Simulation summary

Q: What does HSE06 give for a freestanding sheet of GeScSe3 [Cmc2_1] (1 monolayer) (remark: doubtful: it includes the strain energy of another functional's geometry)?
A: The formation energy is -1.01 eV/atom.

Task: estimate the HSE06 result for BClN2Zr [I-4m2].
Answer: calculated widest gap near the Fermi level 3.778 eV and calculated gap between filled and empty levels 3.778 eV

Q: What does r2SCAN+D3(BJ) give for a sheet of TaTe2 [P-6m2] (2 layers)?
A: The work function is 5.07 eV.

Q: What does OFR2 give for a neutral silicon-on-palladium antisite defect (3-fold site) in Pd2PtRu3Si3 [Pm] (calculated in a cell of 36 atoms) (remark: doubtful: the cell, or its vacuum, may be too small for this result)?
A: The density of states within about 0.4 eV of the Fermi level is 0.646 states/eV per atom.

Q: What does r2SCAN give for the (010) surface plane of HfPdSi2 [Pmc2_1] (7.0 Å thick)?
A: The mean distance to the nearest neighbour is 2.511 Å, the distance between the film's outermost nuclei is 5.933 Å and the shortest distance between two atoms is 2.474 Å.

Q: What does HSE12s give for the (101) surface plane of BaMg [P4/mmm] (12.1 Å thick)?
A: The density of states within about 0.2 eV of the Fermi level is 0.906 states/eV per atom.

Task: estimate the r2SCAN result for copper substituting for nickel (next to 4 Fe, 4 Ni and 4 Pt) in Fe2MnNi5Pt2 [P4/mmm] (dopant: Cu, 10%).
Answer: density of states within about 0.4 eV of the Fermi level 0.884 states/eV per atom, spin polarisation near the Fermi level -46.51 %, net spin moment of the cell 26.13 μB and largest spin moment on one atom 3.635 μB

Q: What does mBEEF give for Br2O2Pb4S [C2/m]?
A: The hole mass (harmonic mean over directions) is 1.384 m_e.

Task: estimate the HISS result for the (100) surface plane of CuOSSc [P4/nmm] (3.6 Å thick).
Answer: calculated smallest direct gap 2.833 eV

Task: estimate the optB86b-vdW result for a freestanding sheet of HfSe2TaTe2 [Cm] (1 monolayer) (remark: doubtful).
Answer: work function 4.59 eV

Task: estimate the r2SCAN result for a neutral indium-site vacancy in InPRh2 [Pmmn] (calculated in a cell of 32 atoms).
Answer: density of states within about 0.4 eV of the Fermi level 0.344 states/eV per atom

Q: What does HSE06 give for Pt8Ta [I4/mmm]?
A: The calculated band gap is 0.00 eV.